Computed values

## (001) SrTiO₃/LaScO₃ perovskite SL, 1/1 cation-layer stacking, stress-free Pc structure
r²SCAN+rVV10 results
remark: not checked against measurements
effective coordination number of La: 7.9
largest displacement of La from its ideal site: 0.22 Å
mean bond length of Ti: 1.948 Å
shortest bond of Ti: 1.883 Å
effective coordination number of Ti: 5.5
largest displacement of Ti from its ideal site: 0.15 Å

## O-covered Mo(110) (0.50 ML, threefold sites, 2×1), N atom (in C9H24N3Zr; bonded to 2 C and Zr, and to 2 Mo of the surface) of reacted Zr(NEtMe)4 (split into C9H24N3Zr (on Mo and O) and C3H8N (on Mo)), 0.55 nm⁻² coverage
r²SCAN ΔSCF on r²SCAN+rVV10 geometries results
remark: its lab check passed, but had no case like this; other products may be lower
core-level N 1s binding energy (from the Fermi level, calibrated to one measured line): 398.49 eV

## fluorinated α-Al₂O₃(0001) with 15.3×10¹⁴ F/cm², ligand transfer F* + SiCl(CH3)3 → Cl* + SiF(CH3)3, which hands Cl to a top Al atom (originally bonded to 3 O and 3 F), A = 1.37 nm² per surface cell
ωB97M-V//r²SCAN+rVV10 results
remark: not checked against measurements; a surface atom is also pulled from its site; the product has a lower form
reaction energy (from the separated reactants to the separated products): 2.36 eV
desorption energy of the gaseous product: 0.99 eV

## In-Ga-Zn oxide (amorphous, 1:1:4 metal atomic ratio), O atom (bonded to 1 In, 1 Ga and 1 Zn; 2.59 Å from the defect) at interstitial H (charge -1; as H on metal; nearest metals In at 1.8 Å, In at 2.1 Å, Zn at 2.2 Å, Zn at 2.4 Å and Zn at 3.2 Å)
HSE06 on r²SCAN geometries results
remark: such values missed their lab check; a learned potential made the glass; usually not the lowest form at this charge
quadrupole coupling C_Q of ¹⁷O: 4.07 MHz

## Re-for-Ta substitution in amorphous TaC, mean of the per-site values
r2SCAN results
remark: not checked against measurements; a learned potential made the glass; the electronic state varies in some hops; sites were chosen for an easy hop of the host's atom
barrier to hop into a neighbouring Ta vacancy: 1.43 eV
activation energy of the vacancy hop relative to Ta's own (barrier difference less binding): 0.27 eV

## neutral Ge–Si bond hydrolysis in Ge(SiH₃)(OH)₂–SiH₃ (SiGe cluster model) in water, 2 further explicit waters, in pure water, a second alternative to the lowest path found, direct path with no adduct
PBE0-D3(BJ)/SMD//B3LYP-D4 results
remark: this method missed its lab check; ωB97M-V's barriers for Ge and SiGe are far above those from measured etch rates
Gibbs energy barrier at 25 °C (largest rise from the reactants or any minimum reached first): 157.5 kJ/mol

## a-SiC:H with 42 at.% H (modeled as Si₄₀C₄₄H₆₀), reaction Si-Si + H2S → Si-SH + H-Si of one molecule with one Si-Si bond, at one 2.31 Å bond picked as typical, with the attacked Si bonded to 1 H, 2 C and 1 Si, and the leaving Si to 2 C and 2 Si at angles of 103°, 113° and 114° to the bond, before the molecule comes
r²SCAN+rVV10 results
remark: the glass is a bond-switching model
Bader charge of the attacked Si: 2.11 e
Bader charge of the leaving Si: 1.54 e

## thermal ALD process for TiSi₂ with a Ti(C₆H₆)₂ dose, then a SiH₃N(CH₃)₂ dose, on Si/Ti-terminated C54-TiSi₂(131) (cell axes a < b < c), doses: 10 Pa for 2 s then 100 Pa for 10 s, with 5 s purges
a mean-field microkinetic model on optB88-vdW//rev-vdW-DF2 (worse than guessing on published processes) results
remark: this model missed its lab check; the model has no sink for the precursor's carbon, so any that stays limits growth; saturation is unsure, as dense layers rebuild the surface; no growth of TiSi2, with solid SiC favoured; that may be false, as this functional puts deposition too far uphill
net Si growth per cycle (100 °C): 0.00 atoms/nm²
net Ti growth per cycle (100 °C): 0.00 atoms/nm²
net Si growth per cycle (200 °C): 0.0085 atoms/nm²
net Ti growth per cycle (200 °C): 0.00 atoms/nm²
net Si growth per cycle (300 °C): 0.00 atoms/nm²
net Ti growth per cycle (300 °C): 0.00 atoms/nm²